formula	space group	system	method	remark	result
In2SeBr2Cl2	Fmmm, #69	-	DFT (PBEsol)	-	longitudinal wave velocity of the polycrystalline aggregate 2.306 km s⁻¹; speed of sound (shear waves, polycrystal) 1.080 km s⁻¹; Θ_D (elastic) 115.5 K
NiAgPb4	P4/mmm, #123	-	DFT (PBEsol)	without LO-TO splitting	top zone-centre optical mode 123 cm^-1
Ge4C	C2/m	-	PET-OMat-S (machine-learned potential)	-	G_VRH 54.75 GPa; Hill-averaged Young's modulus 134.1 GPa; Poisson's ratio ν_H in the Hill approximation 0.224; Vickers hardness predicted by an empirical model 8.268 GPa; longitudinal wave velocity of the polycrystalline aggregate 5.330 km s⁻¹; speed of sound (shear waves, polycrystal) 3.178 km s⁻¹
V2CoC	R3m	-	DFT-LDA	doubtful: it includes the strain energy of another functional's geometry	formation enthalpy -0.26 eV atom⁻¹
VNi8	I4/mmm	-	DFT (PBEsol)	-	incompressibility 237 GPa
chalcopyrite CuInTe2	-	-3% [100] uniaxial strain, lateral dimensions fixed	DFT (r2SCAN)	without LO-TO splitting	top zone-centre optical mode 181 cm^-1
Ag2Al2Se3S	C2	-	DFT (PBEsol)	-	effective mass of electrons 0.14 m0
SbGa2Al2N5	R3m, #160	-	DFT (r2SCAN)	-	mass density 5.353 g/cm^3; mean nearest-neighbour (NN) spacing 1.945 angstrom; unit cell dimension a 3.154 angstrom; lattice parameter c 41.62 angstrom; average Sb-site bond length (4 nearest neighbors) 2.271 angstrom
LuSbTe	I4/mmm	-	rev-vdW-DF2	-	formation enthalpy -0.93 eV atom⁻¹
CaAuMgSi2	I-4m2	-	hybrid DFT (HSE06)	-	incompressibility 77 GPa
LiTlGeF6	P312	-	hybrid DFT (HSE06)	-	atomic volume 16.0 Å3/atom
Ga2Al5As2Sb5	R3m, #160	under uniaxial strain of -1.2% in the [0001] direction	hybrid DFT (HSE06)	without LO-TO splitting	top zone-centre optical mode 370 cm^-1
In3GaAl2Sb6	P3m1	-	DFT (PBEsol)	-	formation enthalpy -0.07 eV atom⁻¹
Ni5AuSn6	R-3, #148	(0001) plane strained biaxially by -2.25%, remaining dimensions unchanged	SevenNet-l3i5 (machine-learned potential)	without LO-TO splitting	top zone-centre optical mode 252 cm^-1
Sn2SiS3Se3	P3m1	-	r2SCAN+D3(BJ)-ATM	-	directional harmonic mean hole mass ⟨1/m_h*⟩⁻¹ 0.565 m0
Ta3Mn3Ir3Al2Tl	Imm2	-	hybrid DFT (HSE06)	-	calculated electronic band gap 1.02 eV